Simulation summary

Crystal & Space group & Case & Theory & Remark & Formation energy [eV] \\
\hline
NaAlP2S6 & Fdd2 & neutral interstitial sodium, pure-element reservoirs, 40-atom supercell & GGA-PBEsol & - & -0.33 \\
Ga3Al2P2Sb3 & R3m & neutral antimony on the gallium site (next to 1 P and 3 Sb), pure-element reservoirs, 30-atom supercell & PET-OMat-S (machine-learned potential) & - & 2.01 \\
In3Ga3AlSb7 & Cm & neutral interstitial hydrogen, pure-element reservoirs, 42-atom supercell & N12 & doubtful: it includes the strain energy of another functional's geometry & 1.16 \\
Mg3RhCu2 & P-3m1 & neutral magnesium on the copper site, pure-element reservoirs, 36-atom supercell & SOGGA & doubtful: it includes the strain energy of another functional's geometry & 0.24 \\
Zr2IrPt3Si4 & P-4m2 & neutral platinum on the iridium site, pure-element reservoirs, 40-atom supercell & r2SCAN meta-GGA & - & 0.50 \\
Mg2CdZnO4 & Cm & neutral Cd-on-Zn antisite, 32-atom cell, from the pure elements & GGA-PBEsol & - & 1.11 \\
In2Ga4P5Sb & Cm & neutral Ga vacancy (site 2 of 4), 36-atom cell, from the pure elements & GGA-PBEsol & - & 3.97 \\
Co2GaGe & Fm-3m & neutral gallium vacancy, pure-element reservoirs, 32-atom supercell & DFT-LDA & doubtful & 0.76 \\